Computed values

[RPBE//rev-vdW-DF2] SiH₃Cl adsorbed on Si-terminated IrSi(011) (axes b < a < c) carrying 5.1 preadsorbed F per nm², A = 1.57 nm² (remark: the same calculation in rev-vdW-DF2 missed its lab check on clean surfaces; it may split as it lands): binding energy to the surface (negative if bound) = 0.15 eV
[optB88-vdW//rev-vdW-DF2] CH₃CHCH₃* → CH₃CCH₃* + H* on the Al-terminated NiAl(100) surface (remark: not checked against measurements): ΔEr (each adsorbed species calculated separately) = -0.04 eV
[transition-state theory with Eckart tunneling on PW6B95-D3(BJ)//ωB97X-D3(BJ)] gas-phase insertion Pt(MeCp)(CH3)3 + SiHCl → Pt(SiHClCH3)(MeCp)(CH3)2 (remark: the same calculation in ωB97M-V missed its lab check on rates; may be far slower at low pressure): common logarithm of the high-pressure limiting rate coefficient in cm³ molecule⁻¹ s⁻¹ at 100 °C = -15.7, common logarithm of the high-pressure limiting rate coefficient in cm³ molecule⁻¹ s⁻¹ at 200 °C = -15.7, common logarithm of the high-pressure limiting rate coefficient in cm³ molecule⁻¹ s⁻¹ at 300 °C = -15.6, common logarithm of the high-pressure limiting rate coefficient in cm³ molecule⁻¹ s⁻¹ at 400 °C = -15.6
[r2SCAN with semicore states] amorphous oxide of Ga and Zn in the atomic ratio 2:1, Ga atom (bonded to 4 O at 1.83 to 1.89 Å), non-defective cell, melt-quench realization 8 (remark: such values missed their lab check; a learned potential made the glass): ⁷¹Ga quadrupole coupling C_Q (eQV_zz/h) = 21.0 MHz
[r2SCAN+rVV10] GeSe in non-crystalline form, reaction Ge-Se + HCl → Ge-Cl + H-Se of one molecule with one Ge-Se bond, for a single 2.41 Å bond selected for its low transition-state energy, attacked Ge coordinated by 1 Se and 3 Ge, leaving Se by 2 Ge, Ge–Se–Ge angle 113° (remark: this method missed its lab check on reaction energies; a learned potential made the glass; the attacked bond doesn't fully break): reaction free energy ΔG (T = 25 °C, p = 1 bar for each gas) = 0.52 eV, reaction free energy ΔG (T = 400 °C, p = 1 bar for each gas) = 1.03 eV, reaction free energy ΔG (T = 900 °C, p = 1 bar for each gas) = 1.68 eV
[r2SCAN meta-GGA] α-quartz GeO₂ (P3₁21, trigonal), pair made of a hydrogen interstitial defect and an oxygen-site vacancy, charge +1, C1 symmetry, local vibrational mode: the 4th highest of 4, mostly of atoms other than the defect's H, in a phonon gap (remark: its lab check passed, but had no case like this): H→D isotope shift of the defect's harmonic vibrational frequency = -8.4 cm⁻¹, ratio of harmonic wavenumbers before and after replacing the H atom in the defect with deuterium = 1.021, change in harmonic vibrational frequency on ¹⁸O labelling of one ¹⁶O lying 1.00 Å from the H of the defect = -14.5 cm⁻¹
[PBEsol on rescaled r2SCAN geometries] Ti₂CN (I4₁/amd, tetragonal), F bound to the N vacancy (remark: not checked against measurements; the lowest interstitial has a host atom off its site, which may take a high barrier to reach; in the undisturbed crystal it would dissolve less, bind to vacancies much more strongly and perhaps move faster): common logarithm of the vacancy content per matrix atom that puts half of the F in F–vacancy complexes at 100 °C = -60.4, common logarithm of the vacancy content per matrix atom that puts half of the F in F–vacancy complexes at 400 °C = -33.4, common logarithm of the vacancy content per matrix atom that puts half of the F in F–vacancy complexes at 800 °C = -20.9
[PBEsol ΔSCF on r2SCAN+rVV10 geometries] bare anatase TiO2(101), Ga atom (bonded to 3 C, and to O of the surface) of intact adsorbed GaMe3, coverage 0.86 per nm² (remark: not checked against measurements): Ga 2p3/2 CLS (ref. Ga bound to 3 C in GaMe3 gas) = -1.83 eV
[r2SCAN+rVV10] Si/Sn co-doped tetragonal HfO₂ (P42/nmc) with 6.25% Si and 6.25% Sn on the cation sites, fully relaxed, single Hf₂₈Si₂Sn₂O₆₄ SQS (remark: the tetragonal cell is distorted, and is tetragonal only on average): cell volume normalised by the number of cation sites = 33.08 Å3
[DFT-LDA] cation-anion co-doped HfO₂ (Y on 6.25% of metal sites, H on 3.12% of anion sites) in the antipolar orthorhombic Pbca phase, fully relaxed, single Hf₃₀Y₂O₆₂H₂ SQS (remark: not checked against measurements): shortest axis of the pseudocubic unit cell = 4.962 Å, intermediate axis length of the pseudocubic unit cell = 5.021 Å, largest pseudocubic lattice parameter = 5.185 Å
[binary-encounter-Bethe (BEB) theory on Hartree-Fock orbitals with an ωB97M-V threshold] gaseous MnO, name: manganese monoxide (remark: not checked against measurements; its ionization threshold is unsure): total EI cross section (10 eV) = 0.327 Å², total EI cross section (12 eV) = 0.807 Å², total EI cross section (15 eV) = 1.46 Å², total EI cross section (20 eV) = 2.47 Å², total EI cross section (30 eV) = 3.80 Å², total EI cross section (50 eV) = 4.86 Å²
[HSE06 on r2SCAN geometries] amorphous In-Ga-Zn oxide (In:Ga:Zn = 2:3:1), H atom (of a hydroxyl; nearest O at 0.970 and 2.73 Å; its O has Ga at 1.90 Å (which has 4 O), In at 2.25 Å (6 O), Zn at 2.25 Å (5 O)) at an O vacancy holding two H (charge +2; as one H on metal and a hydroxyl; the missing O was bonded to 1 In, 2 Ga and 1 Zn; nearest metals Ga at 1.8 Å, Ga at 2.3 Å, In at 2.4 Å, Zn at 2.8 Å and Ga at 3.4 Å) (remark: such values missed their lab check, which had only other elements; a learned potential made the glass): C_Q (e²qQ/h) of ²H = 0.290 MHz, EFG asymmetry parameter η = 0.02
[r2SCAN meta-GGA] amorphous mixed oxide of indium, gallium and zinc in the atomic proportions 2:1:3, O atom (bonded to 2 In and 2 Zn; 3.13 Å from the defect) at interstitial H (charge +1; as a hydroxyl; nearest metals In at 2.5 Å, In at 2.6 Å, Ga at 2.6 Å, Zn at 2.7 Å and In at 2.7 Å) (remark: such values missed their lab check; a learned potential made the glass): oxygen-17 quadrupolar coupling C_Q = 3.18 MHz, EFG asymmetry parameter η = 0.29
[DD-PBE0 on HSE06 geometries] wurtzite AlN, pair made of zinc incorporated on the aluminum sublattice and magnesium incorporated on the aluminum sublattice, charge -1, spin 1/2, about Cs symmetry, nucleus: N with 3 Al at 1.85 to 1.88 Å and 1 Zn at 1.99 Å, 3.2 Å from the atom with the most spin, mean of 2 alike: isotropic hyperfine parameter A_iso of ¹⁴N = 3.93 MHz, ¹⁴N anisotropic hyperfine constant b (A∥ = a + 2b) = 3.59 MHz, ¹⁴N nuclear quadrupole coupling constant = 0.97 MHz, spin density integrated over the atom's Voronoi cell = 0.067 electrons
[r2SCAN+rVV10] stack of two MoSSe monolayers with opposing dipoles (S-Mo-Se/Se-Mo-S) in the AbA BcB arrangement, +2% in-plane biaxial strain, sites labeled bottom to top, uppercase for anions and lowercase for cations (remark: not checked against measurements): interlayer distance between facing atomic planes = 3.275 Å, electrostatic potential difference (vacuum above minus vacuum below) = -42.7 mV, interlayer shear mode (SM) frequency for rigid layers = 17.9 cm⁻¹, rigid-layer breathing mode frequency = 31.1 cm⁻¹, ΔEVB at K (two highest valence bands) = 48 meV, mean on-site electrostatic potential of the top layer with respect to that of the bottom layer = -41.0 mV
[rev-vdW-DF2//r2SCAN+rVV10] bare Pt(111), reaction Ni(CO)4 → Ni(CO)3* + CO* (dissociative adsorption), 1.07 nm² cell (remark: r2SCAN+rVV10 missed its lab check on barriers; its electronic state is in doubt): barrier height referenced to the adsorbed state = 0.04 eV, TS energy vs. separated reactants = -2.74 eV, Ea,rev = 0.32 eV
[HSE06 ΔSCF on r2SCAN geometries] amorphous mixed oxide of indium, gallium and zinc in the atomic proportions 1:4:1, Ga atom (neighbours O at 1.86, 1.86, 1.96, 1.97 and 1.99 Å; nearest metal Zn at 2.87 Å; 3.83 Å from the defect) at an O vacancy (charge +2; the missing O was bonded to 2 Ga and 1 Zn; nearest metals Ga at 2.2 Å, Zn at 2.5 Å, Ga at 2.9 Å, Ga at 3.0 Å and Ga at 3.2 Å) (remark: not checked against measurements; a learned potential made the glass; includes a lasting rearrangement of the glass; without the cell's charged background, about 0.2 eV higher per unit of positive charge): Ga 2p core-level binding energy shift relative to the Ga average in the defect-free film = -0.69 eV
[LDA + Kubo-Greenwood on PBEsol geometries] intermetallic Al₃Sc (Pm3̄m, cubic), randomly distributed substitutional Si on Al sites, 5.8 defects per 100 lattice sites, i.e. 8% of the Al sublattice, static lattice, directionally averaged: residual (zero-temperature) resistivity = 12.0 μΩ cm, residual resistivity per unit defect concentration = 2.1 μΩ cm per % of sites
[r2SCAN+rVV10] a-HfO₂ with 6.7 surface OH sites per nm², band of the bend of OH bonded to two Hf (the 4th highest in wavenumber of 5 such; one mode per cell) at the reacting site after the step O-H* + O-HfCl3* → (O)2HfCl2* + HCl (earlier: HfCl4 binds at O-H and loses Cl as HCl), simulation cell of 1.2 nm² (remark: such values missed their lab check in r2SCAN+rVV10; one small patch, and a learned potential made the glass; the product may have lower forms): vibrational frequency in the harmonic approximation = 755 cm⁻¹
[r2SCAN meta-GGA] N-on-O substitutional defect near the amorphous SiO₂/amorphous InGaZnO₄ heterointerface, distance from interface 1 into the amorphous InGaZnO₄: 1.3 Å (remark: one site in one model; the glass itself may hold the carrier; includes a wider rearrangement of the stack; an unsure charge correction; the same calculation in HSE06 missed its lab check): +5/0 trap level above the valence band edge of amorphous InGaZnO₄ = 1.19 eV, +5/-1 trap level above the valence band edge of amorphous InGaZnO₄ = 1.21 eV
[HSE06 on r2SCAN geometries] amorphous mixed oxide of indium, gallium and zinc in the atomic proportions 1:3:6, Zn atom (with a share of the trapped electrons; neighbours O at 1.97, 2.08 and 2.12 Å; nearest metal In at 2.59 Å; 4.32 Å from the defect) at interstitial H (charge -1; as a hydroxyl; nearest metals Zn at 2.4 Å, Zn at 2.4 Å, Ga at 2.6 Å, In at 2.7 Å and Ga at 3.0 Å) (remark: such values missed their lab check; a learned potential made the glass; metals trap two of the electrons, and in HSE06 such forms are almost never as stable as charge +1; includes a lasting rearrangement of the glass): C_Q(⁶⁷Zn) = 25.6 MHz, EFG asymmetry parameter η = 0.57
[LC-ωPBE-D3(BJ)/SMD//B3LYP-D4] F⁻/NH₄⁺ attack on the Si–N bond of Si(OSiH₃)₂(NH₂)–NHSiH₃ (SiON cluster model) in water, 3 extra explicit H2O, [preassociated etchant] = 1 M, associative mechanism (remark: this method missed its lab check; the change with temperature is unreliable; ωB97M-V's Si-N barriers are far below those from measured etch rates): per-bond log10 TST rate (rate in s⁻¹) for 1 M preassociated etchant at T = 80 °C = 4.4
[r2SCAN meta-GGA] AlAs (aluminum arsenide) (F4̄3m, cubic), carbon on the arsenic sublattice at the Al-core 90° Shockley partial dislocation, Burgers vector 1/6⟨112⟩, line along ⟨110⟩, glide plane (111), core structure: glide set, with the double-period reconstruction, one defect per 16.1 Å of line: shortest bond length of C at the dislocation core in the +1 charge state = 1.93 Å, Löwdin Q(C), core site, charge state +1 = -1.08 e, distance from the dislocation core center to the most stable site, q = +1 = 4.7 Å, excess Voronoi volume of its most stable site in the clean dislocation core, for charge state +1 = -2.7 %
[RPBE//r2SCAN+rVV10] bare (111) facet of Cu₂O, reaction Cu* + HCl(g) + 2 NH3(g) → Cu vacancy holding 1 H + CuCl(NH3)2(g) at a top Cu atom (originally bonded to 1 O), cell area 1.24 nm² (remark: not checked against measurements; its electronic state is in doubt): ΔE_rxn per atom removed (overall reaction) = -0.86 eV
[harmonic transition-state theory on rev-vdW-DF2] H loss from SiH₂Cl₂* to give SiHCl₂* and H* on the Si-terminated (101̄2) facet of TaSi₂ already carrying 9.2 Cl adatoms per nm², A = 1.53 nm² (remark: this method missed its lab check on clean surfaces' barriers; the layer has a lower arrangement that the search missed; the barrier may be too high, as the path starts above the reactants' lowest state; the surface itself rearranges; counts from the reactant's rearranged layer; the top may be too high, as its layer is in a higher form than the reactant's; may include a further rebuilding of the surface; the layer is metastable): log₁₀ of the reaction probability per gas-surface collision at 300 °C, without blocking by the layer = -22.3
[r2SCAN ΔSCF on r2SCAN+rVV10 geometries] amorphous SiO₂ bearing 4.1 fluorine atoms per square nanometer, C atom (bonded to 2 H, N and C; C-N 1.51 Å, C-C 1.52 Å) of intact adsorbed Hf(NEt2)4, at a coverage of 0.69/nm² (remark: its lab check passed, but had no case like this; one small patch, and a learned potential made the glass; the surface is metastable, as it has a lower form): C 1s BE (vs. E_vac of the adsorbate-free surface, one-point calibration to experiment) = 291.74 eV
[DD-RSH-CAM] ordered Mg₀.₅Zn₀.₅Se (P4̄m2, tetragonal), ruthenium interstitial defect, alloy with ordered site occupancies (remark: a lower state may be missing; this method missed its lab check on levels): photoluminescence linewidth at 300 K for recombination of a conduction-band electron with the defect in charge state +2 = 0.44 eV
[PBEsol on r2SCAN geometries] La substituted at the W position in non-crystalline W₂C, averaged over sites (remark: not checked against measurements; a learned potential made the glass; some hops end in hardly any well; only 1 site gave a value; sites were chosen for an easy hop of the host's atom): barrier to jump into a neighbouring W vacancy = 0.10 eV
[TASK on r2SCAN geometries] Zn2SnO4 (P4122) with Zr on 25% of the Sn sites (3.1×10²¹ cm⁻³), periodic array of neutral dopants, at the undoped r2SCAN lattice, no spin-orbit coupling (remark: not checked against measurements): ratio of free-carrier concentration in the host bands to dopant concentration = 0.00
[HSE06 hybrid DFT] HfZrO4 (Pc), Y on Hf's site next to interstitial H, polar orthorhombic phase, Hf and Zr in alternate (001) planes, charge -1, spin 1/2, about C1 symmetry, nucleus: Zr with 7 O at 2.10 to 2.30 Å and 1 H at 2.57 Å, with the most spin (remark: hardly checked against measurements for such a metal; this charge is never the stable one; the orbital term is left out, and may be large; the isotropic part lacks core polarization): axial hyperfine parameter b of ⁹¹Zr (defined by A∥ = a + 2b) = -17.2 MHz
[RPBE on rescaled r2SCAN geometries] an extra B atom in amorphous Ti37Al27C36, in one cell, at the most stable site, with nearby atoms C 1.63, Ti 2.32, Ti 2.35, Ti 2.36, Ti 2.38, Ti 2.43, Ti 2.48 Å away, without zero-point energy (remark: not checked against measurements; a most stable site has a host atom moved to another place, and a lower one may have been missed; a learned potential made the glass): solution energy per atom at the lowest-energy site, referenced to α-rhombohedral B = -0.80 eV
[HSE06 hybrid DFT] O interstitial near the amorphous HfO₂/amorphous SiO₂ interface, within amorphous HfO₂, 6.0 Å off interface 1, attached to 2 O in charge state q = +2, to 3 Hf in charge state q = -2 (remark: one site in one model; this method missed its lab check; includes rebonding): total mass-weighted displacement, +2/+1 = 18.0 amu^½ Å